DFT results

When a surface Hf atom (bonded to 6 O, and to N of the adsorbate; 0.9 Å below the adsorbate-free surface's top heavy atom) beside the adsorbed product of the step O-H* + Ta(NtBu)(NEt2)3 → O-Ta(NtBu)(NEt2)2* + HNEt2 on hydroxylated m-HfO2(001) at a bridging OH coverage of 7.6 nm⁻² (surface concentration Γ = 0.95 nm⁻²) is calculated with PBEsol ΔSCF on r2SCAN+rVV10 geometries (remark: its lab check passed, but had no case like this; its calibration, in a metal, may not carry over; the product may have lower forms; less sure for a transition metal in a compound), the Hf 4f7/2 core ionization energy (relative to the vacuum level of the surface with no adsorbate, calibrated using one experimental peak) is 20.93 eV.
We ran PBEsol ΔSCF on r2SCAN+rVV10 geometries on a Hf atom (bonded to 4 N, and to N of the surface) of intact adsorbed Hf(NMe2)4 on clean β-Si3N4(10-10) surface (surface concentration Γ = 0.76 nm⁻²) (remark: its lab check passed, but had no case like this; its calibration, in a metal, may not carry over; at best metastable, as a reacted form is lower; a bond of the surface opens; less sure, as electrons probably drifted into a level that the hole pulls down; less sure for a transition metal in a compound) and found that its Hf 4f7/2 core ionization energy (relative to the vacuum level of the surface with no adsorbate, calibrated using one experimental peak) is 22.30 eV.